Simulation summary

Q: What does HSE06 give for a Ga substitutional on Zn in SnZnSi2O7 in C2/c (1-in-4 replacement)?
A: The calculated largest gap near EF is 2.753 eV, the calculated energy gap between occupied and unoccupied states is 1.153 eV, the cell spin magnetic moment is 1 Bohr magnetons and the largest local magnetic moment (spin contribution) is 0.228 Bohr magnetons.

Task: estimate the PBEsol result for the (100) surface of PtIn5 in I4/mcm (7.0 Å film).
Answer: γ_surf 0.64 J m-2

In the lab, undoped ZnCu2SiTe4 (stannite, I-42m) shows a band gap of 1.47 eV (300 K, direct).
Q: What does DD-RSH-CAM give for an Ag substitutional on Cu in stannite ZnCu2SiTe4 in I-42m (1-in-8 replacement)?
A: The calculated largest gap near EF is 1.182 eV and the calculated energy gap between occupied and unoccupied states is 1.182 eV.

Q: What does BEEF-vdW give for an Ir substitutional on Pt in calcium platinum silicide Ca2PtSi in R3m (1-in-7 replacement) (remark: doubtful: it includes the strain energy of another functional's geometry)?
A: The substitution energy is 0.59 eV.